Calculated properties

When N on O's site next to N on O's site in cubic Y2O3 (Ia-3) is calculated with HSE06 (remark: shallow levels aren't counted), the most negative thermodynamically stable charge state is -2 e.

When a sulfur-for-oxygen substitution in BaO2 (barium dioxide) (C2/c) is calculated with HSE06, the E(1+/0) - E_VBM is 0.97 eV and the E_CBM - E(1+/0) is 4.02 eV.

We ran r²SCAN on the (10-11) Al2ZnAg surface (R-3m) (terminated by Zn over Al) and found that its work function Φ is 4.18 eV.

When Li on Sr's site in Sr2TiO(PO4)2 (Cc) (site 4a at 0 0.38 0.5) is calculated with r2SCAN with HSE06 band edges (remark: further charges may be stable), the E(0/1-) - E_VBM is 1.37 eV and the E_CBM - E(0/1-) is 3.16 eV.

We ran r2SCAN with HSE06 band edges on hafnium on the barium site in TiHfBa2O6 (P4mm) (remark: further charges may be stable) and found that its N_unpaired (q = +2) is 0.00 and its N_unpaired (q = +1) is 1.

When a tin-for-antimony substitution in NiAgSbS3 (P212121) is calculated with r2SCAN with HSE06 band edges, the N_unpaired (q = 0) is 1 and the N_unpaired (q = -1) is 0.00.

When the (101) Cu2AgSbTe4 surface (I-42m) (terminated by Te over Cu, Te and Sb) is calculated with r2SCAN+rVV10, the work function Φ is 5.15 eV.

We ran r2SCAN with HSE06 band edges on a magnesium-for-scandium substitution in Sc4SeS5 (C2/m) (4i position, fractional coordinates 0.49, 0, 0.73) (remark: further charges may be stable) and found that its E(0/1-) - E_VBM is 0.30 eV and its E_CBM - E(0/1-) is 0.69 eV.